Simulation summary

Q: What does r2SCAN with half a core hole give for an O atom (neighbours Zn at 1.89 Å (which has 4 O), Zn at 1.94 Å (4 O), Zn at 2.12 Å (5 O), In at 2.14 Å (5 O)) in amorphous InGaZnO4 (cooled at 270 K/ps) (defect-free, quenched sample 4, 1 eV broadening, energy scale calibrated to ZnO's measured peak) (remark: such values missed their lab check; a learned potential made the glass)?
A: The E_onset (O K-edge, σ = 0.25 Mb) is 531.49 eV, the E_centroid (O K-edge XAS, 528–548 eV) is 538.95 eV, the energy position of peak 1 of 2 in the O K-edge X-ray absorption near-edge structure is 533.8 eV and the position of the 2nd of 2 oxygen K-edge absorption peaks is 539.2 eV.